Calculated properties

## Ca₆SnO₈ [Fm3̄m]
hybrid DFT (HSE06) results
high-frequency dielectric constant: 3.18
refractive index: 1.78
refractive index anisotropy (Δn): 0.000
reflectance R (hν < E_g): 0.079
α_el: 21.7 Å³ per formula unit